With GGA-PBE, we obtain for Cd2WMoO8 [P2, #3] (uniaxially strained by +2.4% along [001]) (remark: doubtful) a mh* (harmonic average over directions) of 1.901 mₑ.

Calculations on AuScSn2O6 [Pmm2, #25] with GGA-PBE (remark: doubtful) yield a mh* (harmonic average over directions) of 2.135 mₑ.

With MS2, we obtain for CaLiAs [P-62m] a mh* (harmonic average over directions) of 0.315 mₑ.

Calculations on Mo4SSe7 [P3m1] (-0.5% biaxial strain in the (0001) plane) with PBE+D3(BJ) yield a mh* (harmonic average over directions) of 1.155 mₑ, a ΔE vs. the undeformed cell of 0.785 meV atom⁻¹ and a half-trace of the in-plane stress tensor (compression negative) of -1.162 GPa.

Calculations on HfZrO4 [I41/a] with optB88-vdW (remark: doubtful) yield a mh* (harmonic average over directions) of 1.530 mₑ.

With GGA-PBEsol, we obtain for Rb2TaNbO6 [Pmm2] (at 10 GPa) (remark: doubtful) a mh* (harmonic average over directions) of 1.363 mₑ.

Calculations on HfSi5N8 [Pm, #6] (+3.6% biaxial strain parallel to (001)) with GFN1-xTB (tight binding) yield a mh* (harmonic average over directions) of 2.421 mₑ, a ΔE vs. the undeformed cell of 24.57 meV atom⁻¹ and a half-trace of the in-plane stress tensor (compression negative) of 8.826 GPa.

With SCAN, we obtain for AgLiTa2O6 [Cmmm, #65] (at p = 12 GPa) a mh* (harmonic average over directions) of 0.832 mₑ.

With PBE+D3(BJ), we obtain for ordered W0.25Mo0.75S2 [Imm2, #44] a mh* (harmonic average over directions) of 0.687 mₑ.

With WC+SOC, we obtain for a sheet of ScTeI a mh* (harmonic average over directions) of 0.312 mₑ.

With r2SCAN meta-GGA, we obtain for Mg2SnSiN4 [I-4, #82] a mh* (harmonic average over directions) of 1.098 mₑ, a modulus of rigidity (Hill average) of 84.00 GPa, a modulus of elasticity (Hill average) of 214.1 GPa, a stiffness matrix element C11 of 237.8 GPa and a stiffness matrix element C12 of 104.4 GPa.

With GGA-PBEsol, we obtain for SnSi5Ge6 [C2] (+1% biaxial strain in the (010) plane) (remark: doubtful: the gap is so narrow that the bands may be inverted) a mh* (harmonic average over directions) of 0.109 mₑ.

Calculations on AlB3As4 [P-43m] (-4.5% biaxial strain in the (001) plane) with GGA-PBEsol (remark: doubtful: the gap is so narrow that the bands may be inverted) yield a mh* (harmonic average over directions) of 0.225 mₑ.

With PBE+D3(BJ), we obtain for AlB5N3P3 [Cm] (-1.6% biaxial strain in the (001) plane) (remark: doubtful: the gap is so narrow that the bands may be inverted) a mh* (harmonic average over directions) of 0.417 mₑ.

With optB88-vdW, we obtain for clinopyroxene magnesium metagermanate [C2/c, #15] (cell parameters taken from MgSiO3) (remark: doubtful) a mh* (harmonic average over directions) of 2.961 mₑ.

With GGA-PBEsol, we obtain for MgCd3Zn2Te6 [P3m1, #156] a mh* (harmonic average over directions) of 0.242 mₑ.